First-principles data

Formula  System  Functional  Remark  ΔE_B(O 1s, initial state) with respect to the pristine-film O average [eV]  Initial-state O 1s core-level binding energy shift relative to the same atom in the defect-free structure [eV]
InGaZnO4 quenched into the amorphous state at 3 K ps⁻¹  O atom (bonded to 1 In, 1 Ga and 1 Zn; 2.47 Å from the defect) at an O vacancy holding one H (charge -1; as H on metal; the missing O was bonded to 1 In, 1 Ga and 2 Zn; nearest metals Ga at 1.7 Å, Zn at 1.9 Å, In at 2.4 Å, Zn at 2.5 Å and Ga at 3.5 Å)  r2SCAN  not checked against measurements; a learned potential made the glass; it may ionize in a larger cell; metals trap two of the electrons, and in HSE06 such forms are almost never as stable as charge +1; without the cell's charged background, about 0.2 eV higher per unit of positive charge; with the core hole its sign may differ  0.36  0.06
amorphous In-Ga-Zn-O (In:Ga:Zn = 4:1:1)  O atom (bonded to 2 In and 1 Ga; 3.69 Å from the defect) at interstitial H (charge -1; as a hydroxyl; nearest metals Ga at 2.5 Å, Zn at 2.7 Å, In at 2.7 Å, Zn at 3.1 Å and In at 3.2 Å)  r2SCAN  not checked against measurements; a learned potential made the glass; it may ionize in a larger cell; metals trap two of the electrons, and in HSE06 such forms are almost never as stable as charge +1; without the cell's charged background, about 0.2 eV higher per unit of positive charge; with the core hole its sign may differ  -0.12  0.12